Calculated properties

formula	symmetry	method	dip position in the reflection spectrum [nm]	R at the reflectance dip [%]
tetragonal Ba$_5$Mg$_4$Ag	P4/mmm	r2SCAN	740	40
orthorhombic YbOs$_2$Al$_{10}$	Cmcm	r2SCAN	740	51
CaYCuSi3	Fmmm	r2SCAN	440	40
tetragonal LaNiAl$_5$	P4/mmm	r2SCAN	650	51